DFT results

1. cuprite (red copper oxide), substitutional Ni on the Cu site: r²SCAN Q_Bader(Ni), q = 0 0.53 e, Q_Bader(Ni), q = -1 0.29 e
2. a-InGaZnO (In:Ga:Zn = 4:2:3), O atom (bonded to 2 In, 1 Ga and 1 Zn; 2.85 Å from the defect) at interstitial H (charge -1; as a hydroxyl; nearest metals Zn at 2.4 Å, In at 2.6 Å, In at 2.6 Å, In at 3.0 Å and In at 3.0 Å): HSE06 on r2SCAN geometries (remark: such values missed their lab check; a learned potential made the glass; it may ionize in a larger cell; metals trap two of the electrons, and in HSE06 such forms are almost never as stable as charge +1; includes a lasting rearrangement of the glass; the sign means little, as η is near 1) ¹⁷O quadrupolar coupling constant C_Q -3.48 MHz
3. the reaction cyclo[C(CH2CH3)CH2CH2CH2CH]* → cyclo[C(CH2CH3)CH2CH2CHCH]* + H* on Ru/Si-terminated CsCl-type RuSi(110): rev-vdW-DF2 carbon-hydrogen distance in the activated complex (bond being broken) 1.67 Å, magnitude of the imaginary vibrational wavenumber at the saddle point, slab kept rigid 712 cm⁻¹, q_Bader(ads) at the TS -0.24 e, change in forward activation energy on including zero-point energy -0.15 eV
4. Ru(0001)-(2×2) with 0.25 ML of O in hcp sites, surface Ru atom (bonded to 9 Ru, and to 2 C of the adsorbate; 1.1 Å below the adsorbate-free surface's top heavy atom; one of 2 alike) beside reacted PhSH (split into C6H5S (on O and Ru) and H (on Ru)), coverage 0.99 × 10¹⁴ cm⁻²: r2SCAN on r2SCAN+rVV10 geometries (remark: other products may be lower) ground-state q_Bader(Ru) 0.09 e, net Bader charge of the core-ionized ruthenium atom, core-hole charge included -0.21 e, initial-state ΔBE(Ru 3d5/2) range across like atoms (max − min) 0.19 eV